Al3GaCdMgO8 (space group R3m), on the lattice of MgZnGaAl3O8; PBEsol; mean distance to the closest neighbouring atom: 1.914 Å; average Cd-site bond length (4 nearest neighbors): 2.041 Å
SnTi3S8, atomically thin sheet; PBE; mean distance to the closest neighbouring atom: 2.459 Å; thickness excluding van der Waals radii: 2.877 Å; cell length a: 7.022 Å; average Ti-site bond length (6 nearest neighbors): 2.450 Å
wurtzite indium mononitride, -3% biaxial strain in the (10-10) plane, other dimensions held; PBE; mean distance to the closest neighbouring atom: 2.141 Å; d_min(In–first shell): 2.141 Å; distance from In to its farthest first-shell neighbor: 2.149 Å
RuZrMo4N6 (space group P3m1), +2% uniaxial strain along [1-100], other dimensions held; PBE; mean distance to the closest neighbouring atom: 2.160 Å; d_min(Ru–first shell): 2.070 Å; distance from Ru to its farthest first-shell neighbor: 2.291 Å
PbSn2Si5 (space group Cmm2), on the lattice of Sn2GeSi5; PBEsol; mean distance to the closest neighbouring atom: 2.420 Å; average Pb-site bond length (4 nearest neighbors): 2.632 Å
MoZrSiN (space group R3m), on the lattice of ZrNbSiN; LDA; mean distance to the closest neighbouring atom: 2.279 Å; average Mo-site bond length (3 nearest neighbors): 2.139 Å
NbHfSe2Te2, atomically thin sheet; PBEsol; mean distance to the closest neighbouring atom: 2.671 Å; thickness excluding van der Waals radii: 3.466 Å; cell length a: 3.640 Å; lattice constant b: 6.314 Å; average Nb-site bond length (6 nearest neighbors): 2.704 Å
PbCdS2 (space group P3m1), on the lattice of PbCdSe2; r2SCAN; mean distance to the closest neighbouring atom: 2.700 Å; average S-site bond length (first coordination sphere): 2.721 Å
Ga2NAs (space group P3m1), on the lattice of Ga2NP; PBEsol; mean distance to the closest neighbouring atom: 2.052 Å; average As-site bond length (4 nearest neighbors): 2.318 Å
HgMg3Se4 (space group Pm), on the lattice of Cd3HgSe4; PBEsol; mean distance to the closest neighbouring atom: 2.630 Å; average Mg-site bond length (4 nearest neighbors): 2.626 Å
A-lanthanum(III) oxide, +1% biaxial strain in the (0001) plane, other dimensions held; PBE; mean distance to the closest neighbouring atom: 2.463 Å; d_min(La–first shell): 2.388 Å; distance from La to its farthest first-shell neighbor: 2.762 Å
Sn2CdMgO6 (space group R3), +2% biaxial strain in the (0001) plane, other dimensions held; PBE; mean distance to the closest neighbouring atom: 2.122 Å; d_min(Sn–first shell): 2.097 Å; distance from Sn to its farthest first-shell neighbor: 2.173 Å
Hg5S3Se2 (space group R3m), +2% biaxial strain in the (0001) plane, other dimensions held; PBEsol; mean distance to the closest neighbouring atom: 2.608 Å; d_min(Se–first shell): 2.663 Å; distance from Se to its farthest first-shell neighbor: 2.693 Å
RbBa4Sb3O (space group I4/mcm), +2% biaxial strain in the (001) plane, other dimensions held; PBE; mean distance to the closest neighbouring atom: 2.909 Å; d_min(O–first shell): 2.550 Å; distance from O to its farthest first-shell neighbor: 2.550 Å
CuZnO2 (space group P4/mmm), on the lattice of ZnCdO2; PBEsol; mean distance to the closest neighbouring atom: 2.256 Å; average Cu-site bond length (6 nearest neighbors): 2.261 Å
GaIn3Te2S2 (space group P3m1), +1.5% biaxial strain in the (0001) plane, other dimensions held; r²SCAN+D3(BJ); mean distance to the closest neighbouring atom: 2.652 Å; d_min(In–first shell): 2.582 Å; distance from In to its farthest first-shell neighbor: 2.794 Å
B11 AgTi (space group P4/nmm), +1.5% biaxial strain in the (001) plane, other dimensions held; PBE; mean distance to the closest neighbouring atom: 2.882 Å; d_min(Ag–first shell): 2.956 Å; distance from Ag to its farthest first-shell neighbor: 2.987 Å
gallium monoselenide, atomically thin sheet, +2% biaxial strain in its plane; PBEsol; mean distance to the closest neighbouring atom: 2.458 Å; thickness excluding van der Waals radii: 4.719 Å; d_min(Ga–first shell): 2.435 Å; distance from Ga to its farthest first-shell neighbor: 2.481 Å
SnPbAg2Te4 (space group I-4), +1.6% biaxial strain in the (001) plane, other dimensions held; PBEsol; mean distance to the closest neighbouring atom: 2.832 Å; d_min(Te–first shell): 2.777 Å; distance from Te to its farthest first-shell neighbor: 3.135 Å
InGaPSb (space group P3m1), on the lattice of InGaAsSb; PBE; mean distance to the closest neighbouring atom: 2.564 Å; average P-site bond length (4 nearest neighbors): 2.610 Å
lithium zinc niobate (space group P4_322), on the lattice of LiMnNbO4; PBE; mean distance to the closest neighbouring atom: 1.944 Å; average Zn-site bond length (6 nearest neighbors): 2.151 Å
Pd3Fe2Mn (space group P2/m), on the lattice of MnFe2Ni3; PBE; mean distance to the closest neighbouring atom: 2.506 Å; average Pd-site bond length (12 nearest neighbors): 2.545 Å
sinoite (disilicon dinitride oxide), +3% biaxial strain in the (100) plane, other dimensions held; PBEsol; mean distance to the closest neighbouring atom: 1.686 Å; d_min(O–first shell): 1.640 Å; distance from O to its farthest first-shell neighbor: 1.640 Å
Ta5Pt3Si8 (space group Pm), +2.25% biaxial strain in the (001) plane, other dimensions held; r2SCAN; mean distance to the closest neighbouring atom: 2.499 Å; d_min(Si–first shell): 2.367 Å; distance from Si to its farthest first-shell neighbor: 3.149 Å